Computed values

Cl$_{6}$FeNi in C2/m, No. 12 by r2SCAN+U+rVV10 → conduction-band effective mass at 3° from [101] 2.1 m_0, conduction-band effective mass at 4° from [10$\bar{1}$] 14 m_0, effective mass of electrons along the crystallographic b axis 20 m_0
I$_{2}$O$_{2}$Pb$_{3}$ in Pnma, No. 62 by r2SCAN+rVV10 → electron effective mass along c 0.53 m_0, effective mass of electrons along the crystallographic b axis 0.57 m_0, m$_{e}$*[100] 1.8 m_0
Ac2NSBr in C2/m by r2SCAN+rVV10 → effective mass of electrons along the crystallographic b axis 0.32 m_0, conduction-band effective mass at 6° from [10$\bar{1}$] 0.53 m_0, conduction-band effective mass at 27° from [101] 1.1 m_0
As$_{3}$Mg$_{2}$Zn$_{2}$ in C2/m, No. 12 by r²SCAN → electron effective mass m* along a direction tilted 7° from the reciprocal axis a* 0.11 m_0, effective mass of electrons along the crystallographic b axis 0.28 m_0, electron effective mass along a direction 7° from [001] 1.1 m_0
PbTcCl6 in C2/m by r2SCAN+rVV10 → m$_{e}$* at 4° from the ab-plane normal 3.9 m_0, effective mass of electrons along the crystallographic b axis 6.1 m_0, electron mass 4° off the a-axis 15 m_0
Co$_{2}$CrO$_{5}$ in C2/c, No. 15 by r2SCAN+U → m$_{e}$*[100] 1.1 m_0, effective mass of electrons along the crystallographic b axis 4.1 m_0
Br$_{6}$InNa$_{2}$Rb in R3, No. 146 by r2SCAN+rVV10 → conduction-band effective mass parallel to the ab plane 0.73 m_0, electron effective mass along c 0.94 m_0
B$_{6}$BaLi$_{3}$NaO$_{12}$ in R$\bar{3}$, No. 148 by r²SCAN → conduction-band effective mass parallel to the ab plane 0.64 m_0, electron effective mass along c 0.69 m_0
Cl$_{6}$Cu$_{2}$K$_{2}$Mn in C2/m, No. 12 by r2SCAN+U+rVV10 → effective mass of electrons along the crystallographic b axis 0.39 m_0, electron effective mass along a direction 7° from [001] 0.58 m_0, electron effective mass m* along a direction tilted 7° from the reciprocal axis a* 0.64 m_0
Li4Ca3Sn2N6 in C2/m by r²SCAN → conduction-band effective mass at 10° from [10$\bar{1}$] 0.24 m_0, effective mass of electrons along the crystallographic b axis 0.28 m_0, conduction-band effective mass at 7° from [101] 0.42 m_0
As$_{2}$BaZn$_{2}$ in P$\bar{3}$m1, No. 164 by r²SCAN → conduction-band effective mass parallel to the ab plane 0.096 m_0, electron effective mass along c 10 m_0
CeO$_{6}$TaV$_{2}$ in R3, No. 146 by r2SCAN+U → conduction-band effective mass parallel to the ab plane 6.0 m_0, electron effective mass along c 4.0 m_0
Cs$_{2}$HfO$_{12}$U$_{3}$ in R$\bar{3}$m, No. 166 by r²SCAN → conduction-band effective mass parallel to the ab plane 13 m_0
N$_{3}$WY in Cmcm, No. 63 by r²SCAN → m$_{e}$*[100] 0.40 m_0, electron effective mass along c 0.65 m_0
C$_{2}$CuNaO$_{10}$Ra$_{4}$ in I$\bar{4}$2m, No. 121 by r²SCAN → conduction-band effective mass parallel to the ab plane 0.95 m_0
F$_{6}$HgRu in P$\bar{1}$, No. 2 by r²SCAN → electron effective mass m* along a direction tilted 21° from the reciprocal axis a* 2.0 m_0, conduction-band effective mass at 22° from [01$\bar{1}$] 2.2 m_0, conduction-band effective mass at 11° from [011] 4.3 m_0
As$_{2}$AuCuRb$_{4}$ in C2/m, No. 12 by r2SCAN+rVV10 → electron effective mass along a direction 12° from [001] 0.26 m_0, effective mass of electrons along the crystallographic b axis 0.60 m_0, electron effective mass m* along a direction tilted 12° from the reciprocal axis a* 0.78 m_0
Br$_{8}$GeRb$_{6}$ in R$\bar{3}$, No. 148 by r2SCAN+rVV10 → conduction-band effective mass parallel to the ab plane 3.2 m_0, electron effective mass along c 2.7 m_0
Cl$_{6}$GaRb$_{5}$ in C2/m, No. 12 by r2SCAN+rVV10 → electron mass 4° off the a-axis 1.1 m_0, effective mass of electrons along the crystallographic b axis 1.2 m_0, m$_{e}$* at 4° from the ab-plane normal 2.3 m_0
Cl$_{4}$H$_{4}$InN in I4$_{1}$/a, No. 88 by r2SCAN+rVV10 → conduction-band effective mass parallel to the ab plane 0.62 m_0, electron effective mass along c 0.65 m_0
DyIO in P4/nmm, No. 129 by r2SCAN+rVV10 → conduction-band effective mass parallel to the ab plane 2.3 m_0, electron effective mass along c 1.2 m_0
MnInCrO4 in Imma by r2SCAN+U → effective mass of electrons along the crystallographic b axis 0.35 m_0, electron effective mass along c 0.36 m_0, m$_{e}$*[100] 0.39 m_0
Li2GeSiS4 in Pmn21 by r²SCAN → effective mass of electrons along the crystallographic b axis 0.30 m_0, m$_{e}$*[100] 0.57 m_0, electron effective mass along c 1.1 m_0
Ag$_{2}$Cl$_{2}$CuF in Cmc2$_{1}$, No. 36 by r2SCAN+rVV10 → effective mass of electrons along the crystallographic b axis 0.77 m_0, m$_{e}$*[100] 0.85 m_0, electron effective mass along c 0.95 m_0